DFT results

* MgPt5Zn4 (space group P4/mmm): DFT (r2SCAN) bare conduction-electron plasma energy Ep 6.78 eV, ħω of the lowest plasmon 14.72 eV, −ε1/ε2 at 633 nm 0.41, solar absorptivity of the opaque material 34 %, luminous transmittance T_lum for a 10 nm thin film 30 %, hyperbolic window width 0.00 eV
* Fe2MgO6Y (space group P1): r2SCAN+U average volume per atom 10.6 A^3/atom
* CaCl8Li2Np (space group P-1): r2SCAN+rVV10 shifted to the HSE06 gap direct-transition absorption onset at α = 1 × 10⁴ cm⁻¹ 3.79 eV, calculated onset–gap separation (E_onset − E_gap) 0.28 eV, direct-transition absorption onset at α = 10 × 10⁴ cm⁻¹ 5.58 eV, α at 589 nm (direct transitions only) 0.00 per μm, photovoltaic efficiency limit of a 0.5 μm film from direct optical transitions 0.3 %
* Au4Ga2ScY (space group R-3m): DFT (r2SCAN) (remark: metallic, and in good metals electrons carry most of the heat) B/G 8.36, vl 3.22 km s⁻¹, transverse acoustic velocity 1.04 km s⁻¹, average elastic wave velocity vm 1.18 km s⁻¹, Debye temp. 132 K, minimum lattice thermal conductivity 0.42 W/(m K)
* BaGa2Sb2 (space group R-3m): r2SCAN+rVV10 DOS(EF) 0.006 per eV per atom
* Bi3S6Sn (space group P2_1/m): r2SCAN+rVV10 average net Bader charge per Bi atom 1.35 e, average net Bader charge per Sn atom 1.29 e, average net Bader charge per S atom -0.89 e
* B6RhSc2 (space group Pbam): DFT (r2SCAN) average net Bader charge per Sc atom 1.65 e, average net Bader charge per Rh atom -0.19 e, average net Bader charge per B atom -0.52 e
* Ba2BiCdSb (space group Cmc2_1): r2SCAN+rVV10 electron effective mass along the b axis 0.15 m_0, c-axis electron effective mass 0.17 m_0, me*[100] 0.23 m_0
* CaGa2Ni3 (space group P6/mmm): DFT (r2SCAN) interband contribution to ε2 at 0.5 eV 55, interband contribution to ε2 at 0.75 eV 49, interband contribution to ε2 at 1 eV 51, interband contribution to ε2 at 1.25 eV 30, interband contribution to ε2 at 1.5 eV 16, interband contribution to ε2 at 2 eV 9.1
* As2BaCoNi (space group I-4m2): DFT (r2SCAN) total magnetic moment per atom 0.00 μB/atom
* MoO5Pa (space group C2/c): DFT (r2SCAN) mean Bader atomic volume of protactinium 15.7 Å³, mean Bader atomic volume of molybdenum 9.3 Å³, mean Bader atomic volume of oxygen 14.4 Å³
* BaO7P2Pt (space group Pnma): DFT (r2SCAN) CBM effective mass 6.80 m_0